First-principles data

crystal	case	method	remark	result
initially bare Ge(100), with buckled dimers (p(2×2)), then modified (added HF: 3.1 per nm²)	recoil ejection of H from the surface, kick along the outward normal to the H atom, which has 1 H-Ge bond to the surface and lies 0.12 Å below the highest atom, 1.28 nm² cell at 0 K	r2SCAN+rVV10 on r2SCAN geometries	the same calculation in r2SCAN missed its lab check on differences between elements' cohesive energies	energy required to fully detach neutral H without re-optimisation of any atomic positions 3.17 eV
Si(111), with one H on each top Si atom, then modified (added H: 6.9 per nm²)	recoil ejection of H from the surface, kick along the outward normal to the H atom, which has 1 H-Si bond to the surface and is outermost, 1.15 nm² cell at 0 K	PBEsol on r2SCAN geometries	the same calculation in r2SCAN missed its lab check on differences between elements' cohesive energies	energy required to fully detach neutral H without re-optimisation of any atomic positions 3.85 eV
pristine Mo(110) after an uptake of 1.2 N atoms nm⁻²	recoil ejection of MoN from the surface, kick along the outward normal to the group MoN as a whole with ligands that it shared with its neighbours, which has 10 Mo-Mo and 3 N-Mo bonds to the surface and whose Mo lies 1.10 Å below the highest atom, 0.84 nm² cell at 0 K	PBEsol on r2SCAN geometries	the same calculation in r2SCAN missed its lab check on differences between elements' cohesive energies	rigid separation energy of neutral MoN from the surface (no atoms relaxed) 14.29 eV
(1̄11) facet of monoclinic HfO₂, bare before replacement of O by 2 Cl at 3.1 nm⁻²	recoil ejection of Hf from the surface, kick along the outward normal to the Hf atom, which has 4 Hf-O and 2 Hf-Cl bonds to the surface and lies 2.33 Å below the highest atom, 1.31 nm² cell at 0 K	RPBE on r2SCAN geometries	not checked against measurements	energy required to fully detach neutral Hf without re-optimisation of any atomic positions 20.85 eV
α-quartz SiO₂(0001) with 9.7 geminal silanols per nm² after addition of 1.4 HF per nm²	recoil ejection of H2O from the surface, kick along the outward normal to the group H2O as a whole, which has no covalent bonds to the surface and whose H is outermost, 1.44 nm² cell at 0 K	r2SCAN+rVV10 on r2SCAN geometries	not checked against measurements	rigid separation energy of neutral H₂O from the surface (no atoms relaxed) 0.84 eV
pristine Pd(100)	recoil ejection of Pd from the surface, kick along the outward normal to the Pd atom, which has 8 Pd-Pd bonds to the surface and is outermost, 1.21 nm² cell at 0 K	r2SCAN+rVV10 on r2SCAN geometries	the same calculation in r2SCAN missed its lab check on differences between elements' cohesive energies; r2SCAN probably overstates the slab's magnetism	energy required to fully detach neutral Pd without re-optimisation of any atomic positions 5.25 eV
reconstructed a-InGaZnO₄ surface with OH, where Cl has displaced OH at 5.2 per square nanometre	recoil ejection of GaCl from the surface, kick along the outward normal to the group GaCl as a whole with ligands that it shared with its neighbours, which has 3 Ga-O and 1 Cl-In bonds to the surface and whose Ga lies 3.27 Å below the highest atom, 1.16 nm² cell at 0 K	RPBE on r2SCAN geometries	not checked against measurements; a learned potential made the glass	rigid separation energy of neutral GaCl from the surface (no atoms relaxed) 6.72 eV
(2×1)-reconstructed Si₀.₅Ge₀.₅(100) surface with one H bonded to each dimer atom and 4.9 HCl per nm² added afterward	recoil ejection of H from the surface, kick along the outward normal to the H atom, which has 1 H-Ge bond to the surface and lies 1.98 Å below the highest atom, 1.22 nm² cell at 0 K	PBEsol on r2SCAN geometries	not checked against measurements	energy required to fully detach neutral H without re-optimisation of any atomic positions 3.25 eV
OH/H-terminated GaAs(110) surface, with one OH atop every topmost Ga and one H atop every topmost As	recoil ejection of OH from the surface, kick along the outward normal to the group OH as a whole, which has 1 O-Ga bond to the surface and whose O lies 0.49 Å below the highest atom, 1.35 nm² cell at 0 K	RPBE on r2SCAN geometries	not checked against measurements	rigid separation energy of neutral OH from the surface (no atoms relaxed) 3.96 eV
rearranged form of amorphous Si3N4 with NH2 and NH, then modified (added HCl: 0.9 per nm²)	recoil ejection of Cl from the surface, kick along the outward normal to the Cl atom, which has 1 Cl-Si bond to the surface and lies 0.42 Å below the highest atom, 1.16 nm² cell at 0 K	PBEsol on r2SCAN geometries	not checked against measurements; a learned potential made the glass	energy required to fully detach neutral Cl without re-optimisation of any atomic positions 5.26 eV
Cu₂O(111) surface without adsorbates	recoil ejection of O from the surface, kick along the outward normal to the O atom, which has 3 O-Cu bonds to the surface and lies 0.01 Å below the highest atom, 1.24 nm² cell at 0 K	HSE06 on r2SCAN geometries	not checked against measurements	energy required to fully detach neutral O without re-optimisation of any atomic positions 6.21 eV
fluorinated (1̄11) surface of monoclinic ZrO₂ with 18.0 fluorine atoms per square nanometer	recoil ejection of O from the surface, kick 25° from the outward normal at a random open azimuth to the O atom, which has 3 O-Zr bonds to the surface and lies 1.89 Å below the highest atom, 1.33 nm² cell at 0 K	RPBE on r2SCAN geometries	not checked against measurements	energy required to fully detach neutral O without re-optimisation of any atomic positions 8.74 eV
4H-SiC(0001) (H-covered, one H atop each uppermost Si)	recoil ejection of SiH from the surface, kick 25° from the outward normal at a random open azimuth to the group SiH as a whole, which has 3 Si-C bonds to the surface and whose Si lies 1.49 Å below the highest atom, 0.98 nm² cell at 0 K	HSE06 on r2SCAN geometries	not checked against measurements	rigid separation energy of neutral SiH from the surface (no atoms relaxed) 10.54 eV
initially bare Al(110), then modified (added Br: 6.7 per nm²)	recoil ejection of Al from the surface, kick along the outward normal to the Al atom, which has 7 Al-Al and 2 Al-Br bonds to the surface and lies 2.24 Å below the highest atom, 0.90 nm² cell at 0 K	r2SCAN+rVV10 on r2SCAN geometries	the same calculation in r2SCAN missed its lab check on differences between elements' cohesive energies	energy required to fully detach neutral Al without re-optimisation of any atomic positions 4.34 eV
monolayer of MoS₂ with S replaced by O at 0.7 per nm²	recoil ejection of MoO from the surface, kick along the outward normal to the group MoO as a whole with ligands that it shared with its neighbours, which has 5 Mo-S and 2 O-Mo bonds to the surface and whose Mo lies 1.63 Å below the highest atom, 1.40 nm² cell at 0 K	HSE06 on r2SCAN geometries	not checked against measurements	rigid separation energy of neutral MoO from the surface (no atoms relaxed) 15.18 eV
fluorinated (11̄02) surface of α-Al₂O₃, with 8.2 terminal and 8.2 bridging F per nm²	recoil ejection of AlF from the surface, kick along the outward normal to the group AlF as a whole, which has 3 Al-O and 2 Al-F bonds to the surface and whose Al lies 1.57 Å below the highest atom, 1.22 nm² cell at 0 K	r2SCAN+rVV10 on r2SCAN geometries	not checked against measurements	rigid separation energy of neutral AlF from the surface (no atoms relaxed) 11.31 eV
fluorinated bixbyite In2O3(111), with 3.4 bridging F per nm²	recoil ejection of O from the surface, kick along the outward normal to the O atom, which has 3 O-In bonds to the surface and lies 0.63 Å below the highest atom, 1.78 nm² cell at 0 K	r2SCAN+rVV10 on r2SCAN geometries	not checked against measurements	energy required to fully detach neutral O without re-optimisation of any atomic positions 6.33 eV
OH/H-terminated AlN(101̄0) surface, with one OH atop every topmost Al and one H atop every topmost N	recoil ejection of NH from the surface, kick along the outward normal to the group NH as a whole, which has 3 N-Al bonds to the surface and whose N lies 2.25 Å below the highest atom, 0.93 nm² cell at 0 K	PBEsol on r2SCAN geometries	not checked against measurements	rigid separation energy of neutral NH from the surface (no atoms relaxed) 8.11 eV